{"formula": "alpha-AlF3", "sg": "R-3c", "case": "Re on Al's site", "xc": "DD-RSH-CAM", "remark": "this charge state isn't settled", "r_min(Re–F), charge state q = +4 [angstrom]": 1.74, "magnitude of the Re displacement from its lattice site for defect charge +4 [angstrom]": 0.00, "r_min(Re–F), charge state q = +3 [angstrom]": 1.76, "magnitude of the Re displacement from its lattice site for defect charge +3 [angstrom]": 0.00, "r_min(Re–F), charge state q = +2 [angstrom]": 1.84, "magnitude of the Re displacement from its lattice site for defect charge +2 [angstrom]": 0.00}